Formula & Space group & System & Method & E_form [eV atom⁻¹] \\
\hline
Sr₃HgGa₈(SeO₃)₁₆ & P1 & - & HSE06 hybrid DFT & -1.3 \\
Nb-Pd compound Nb₂Pd & Fmmm & - & r2SCAN meta-GGA & -0.2 \\
AgSbS & Pnma & non-spin-polarized & r2SCAN+rVV10 & -0.1 \\
Ti-Cu-Al compound Ti₂CuAl₃ & R3̄m & - & r2SCAN meta-GGA & -0.4 \\
GaMoO₃ (gallium molybdenum oxide) & P2₁/m & - & r2SCAN+U+rVV10 & -2.0 \\
TaO₂ (tantalum oxide) & I4₁/a & non-spin-polarized & HSE06 hybrid DFT & -2.7 \\
Fe-Ag compound Fe₁₃Ag₃ & P4/mmm & - & r2SCAN meta-GGA & 0.3 \\
CoNiSi₂ (cobalt nickel silicide) & P2₁/m & - & r2SCAN meta-GGA & -0.4 \\
Ca₂ZrO₄ (calcium zirconium oxide) & Pbam & - & HSE06 hybrid DFT & -3.3 \\
Pd₇InSi₂ (palladium indium silicide) & I4/mmm & - & r2SCAN meta-GGA & -0.6 \\
Ba₂NbN₃ (barium niobium nitride) & C2/c & - & r2SCAN meta-GGA & -1.3 \\
TiTe₃ (titanium telluride) & P2₁/m & - & vdW-DF3-opt2 & -0.5 \\
K-Mg-Ga compound KMg₃Ga₈ & P3m1 & - & r2SCAN meta-GGA & 0.0 \\
Sr₂Pd₂Pt₂P₃ (strontium palladium platinum phosphide) & I4̄m2 & - & r2SCAN meta-GGA & -1.0 \\
SmMnSi & P4/nmm & - & r2SCAN meta-GGA & -0.7 \\
CrGa₁₅Bi₈P₈ (chromium gallium bismuth phosphide) & C2 & - & r2SCAN+rVV10 & -0.2 \\
Hf₂NbC₃ (hafnium niobium carbide) & C2/c & non-spin-polarized & r2SCAN meta-GGA & -1.0 \\
Rh5B4 & P63/mmc & - & r2SCAN meta-GGA & -0.4 \\
NdGa₃(BO₃)₄ & R32 & - & HSE06 hybrid DFT & -2.5 \\
HgZn₂Se₃ (mercury zinc selenide) & Imm2 & - & r2SCAN meta-GGA & -0.6 \\
Pd4GaGe3 & Pm & - & r2SCAN meta-GGA & -0.5 \\
Cu₁₆Zn₇CrSn₈Se₂₄S₈ & P1 & - & r2SCAN meta-GGA & -0.5 \\
Ti-Mn-Al compound Ti₂Mn₄Al₃ & P3̄m1 & - & r2SCAN meta-GGA & -0.3 \\
Ti₂Si (titanium silicide) & I4/mcm & - & DFT (PBEsol) & -0.7 \\
Gd3Ga5O12 & Ia-3d & - & HSE06 hybrid DFT & -2.6 \\
Ba₂Mg₂(PO₄)₂(SeO₃) & P2₁/c & - & r2SCAN meta-GGA & -2.7 \\
Ti₅Hg₂C₃ (titanium mercury carbide) & R3̄m & - & DFT (PBEsol) & -0.7 \\
CsFeO2 & Fd-3m & - & r2SCAN+U & -1.8 \\
BaP₃ (barium phosphide) & C2/m & - & r2SCAN meta-GGA & -0.8 \\
Fe-Co-Al compound Fe₂Co₃Al & P3̄m1 & - & r2SCAN meta-GGA & -0.3 \\
NbV5C3 & C2/m & - & r2SCAN meta-GGA & -0.5 \\
TlLa₄Te₃ (thallium lanthanum telluride) & I4/mmm & - & r2SCAN+rVV10 & -1.6 \\